First-principles data

Q: What does r2SCAN give for a neutral Ge vacancy defect (next to 4 Sn) in Sn2GeSi [Cm, no. 8] (24-atom supercell, elemental reference states)?
A: The formation energy is 1.84 eV.

Q: What does PET-OMat-S (machine-learned potential) give for Pd10Sn2Te3Se [Amm2] (remark: doubtful: it includes the strain energy of another functional's geometry)?
A: The energy of mixing from Pd5SnTe2 and Pd5SnSe2 in the I4/mmm structure is -2.244 meV/atom.

Q: What does PBEsol give for ZrFe4Al8 [I4/mmm, no. 139]?
A: The density of states within about 0.4 eV of the Fermi level is 0.550 states/eV per atom, the spin polarisation near the Fermi level is -18.03 % and the largest spin moment on one atom is 1.302 μB.

Q: What does HSE06 give for Cd3S2Te [Imm2, no. 44]?
A: The lattice constant a is 4.321 Å, the lattice constant b is 12.97 Å, the lattice constant c is 6.088 Å, the density is 5.149 g/cm³, the mean distance to the nearest neighbour is 2.595 Å and the shortest distance between two atoms is 2.553 Å.

Q: What does r²SCAN+SOC give for a Cd substitutional on Zr in Zr3Zn3N [Fd-3m, no. 227] (site fraction 1/12)?
A: The density of states within about 0.4 eV of the Fermi level is 0.539 states/eV per atom.

Task: estimate the r2SCAN result for the (11-20) surface of TaVMoC2 [R3m] (9.1 Å film).
Answer: density of states within about 0.2 eV of the Fermi level 0.622 states/eV per atom

Q: What does LDA give for Cu2SiTe4 [I-42m, no. 121] (remark: doubtful: it includes the strain energy of another functional's geometry)?
A: The formation energy is 0.01 eV/atom.

Q: What does r2SCAN give for a 2D sheet of RhGaSe3?
A: The ionization potential is 5.81 eV.

Task: estimate the r2SCAN result for the (10-10) surface of Sc3RhPd2Ga3 [P-62m] (12.6 Å film).
Answer: surface energy 1.70 J/m2

Q: What does r2SCAN give for a Hg substitutional on Na (site 2 of 2) in Na2CaSnBr6 [R3, no. 146] (site fraction 1/6) (remark: doubtful: two programs disagree under PBEsol)?
A: The largest spin moment on one atom is 0.398 μB.

Q: What does LDA give for Na2NiPbO4 [P2/m, no. 10]?
A: The largest spin moment on one atom is 1.500 μB.

Task: estimate the OFR2 result for a neutral Al vacancy defect (site 2 of 5) in Ga3Al5PAs7 [Pm, no. 6] (cell size N_atoms = 32).
Answer: calculated widest gap near the Fermi level 1.427 eV and calculated gap between filled and empty levels 0.000 eV

Q: What does r2SCAN give for the (010) surface plane of LaY2RhPd2Sn3 [Amm2, no. 38] (d_slab = 6.5 Å)?
A: The mean distance to the nearest neighbour is 2.822 Å, the distance between the film's outermost nuclei is 4.932 Å and the shortest distance between two atoms is 2.682 Å.

Q: What does PET-OMat-S (machine-learned potential) give for Ca2Fe3RuSi2P2 [C2, no. 5]?
A: The transverse speed of sound in a polycrystal is 3.925 km/s and the elastic Debye temperature is 520.4 K.

Task: estimate the HSE06 result for a Si substitutional on Sb in RhZnSb [F-43m, no. 216] (site fraction 1/8).
Answer: density of states within about 0.4 eV of the Fermi level 0.424 states/eV per atom

Task: estimate the HSE06 result for the (10-10) surface plane of Ta4W5 [P-3m1, no. 164] (d_slab = 11.7 Å) (remark: doubtful: it includes the strain energy of another functional's geometry).
Answer: surface energy 3.64 J/m2

Q: What does PBEsol give for LaAu2ZnAl2 [P-3m1, no. 164]?
A: The formation energy is -0.57 eV/atom.

Q: What does PBEsol give for the (001) surface plane of CrIrCo2 [Cmcm, no. 63] (d_slab = 8.0 Å) (remark: doubtful)?
A: The density of states within about 0.2 eV of the Fermi level is 1.100 states/eV per atom, the spin polarisation near the Fermi level is -39.09 % and the largest spin moment on one atom is 1.852 μB.

Q: What does r2SCAN give for the (100) surface plane of CdHg4Se4Te [I-4m2, no. 119] (d_slab = 8.8 Å)?
A: The calculated smallest direct gap is 0.810 eV.

Q: What does TASK give for Co6ZrSi4 [P-6m2]?
A: The density of states within about 0.4 eV of the Fermi level is 0.574 states/eV per atom.

Q: What does HSE06 give for HgTl4S2 [P-1]?
A: The calculated smallest direct gap is 1.530 eV.

Task: estimate the PBEsol result for Ca2Ga3Al [Cm].
Answer: lowest optical phonon at the zone centre (negative if imaginary) 100.5 cm⁻¹

Q: What does PBEsol give for a slab model of the (100) surface of Fe2RhAu (~8 Å thick ({110} of the parent tetragonal lattice), outermost Au replaced by Zn)?
A: The work function is 4.63 eV.

Q: What does HSE06 give for Cd2Zn2Hg2S3Se3 [Cm, no. 8] (remark: doubtful: the k-mesh, or the interpolation on it, may be too coarse)?
A: The reflectance at 589 nm is 22.87 %, the refractive index at 589 nm is 2.784 and the extinction coefficient at 589 nm is 0.346.

Q: What does r²SCAN+SOC give for a Pd substitutional on Si in hexagonal yttrium disilicide (site fraction 1/16)?
A: The density of states within about 0.4 eV of the Fermi level is 0.407 states/eV per atom.

Task: estimate the PBEsol result for the (001) surface plane of La5PSe4 [I4/mmm, no. 139] (d_slab = 15.0 Å).
Answer: surface energy 0.62 J/m2

Task: estimate the TM result for neutral interstitial Ba in BaCoSi [P4/nmm, no. 129] (cell size N_atoms = 24).
Answer: density of states within about 0.4 eV of the Fermi level 0.714 states/eV per atom and largest spin moment on one atom 0.001 μB

Task: estimate the PBEsol result for a Cr substitutional on Fe (next to 4 Co, 4 Fe, 2 Ni and 2 Pt) in Fe4CoPtNi2 [Pmm2, no. 25] (site fraction 1/16) (remark: doubtful).
Answer: density of states within about 0.4 eV of the Fermi level 0.980 states/eV per atom, spin polarisation near the Fermi level -22.39 %, net spin moment of the cell 47.19 μB and largest spin moment on one atom 2.664 μB

Q: What does TASK give for GaSiO3 [P-31m, no. 162]?
A: The hole mass (harmonic mean over directions) is 0.634 m_e.

Task: estimate the r²SCAN+D3(BJ) result for a 2D sheet of HfZr2S6 [R-3, no. 148] (1-layer-thick film).
Answer: ionization potential 6.76 eV

Task: estimate the r2SCAN result for SrPb3V2O8 [Amm2, no. 38].
Answer: magnetic moment 0.14 μB/atom

Task: estimate the r2SCAN result for a neutral Sn vacancy defect in AgAuSn [F-43m, no. 216] (cell size N_atoms = 24).
Answer: density of states within about 0.4 eV of the Fermi level 0.402 states/eV per atom